Q: What does ωB97X-D3(BJ) give for gaseous Ta(CH2SiMe3)Cl4⁻ (doublet, anion of: tetrachloro(trimethylsilylmethyl)tantalum)?
A: The largest Cl-Ta-Cl angle is 179 degrees.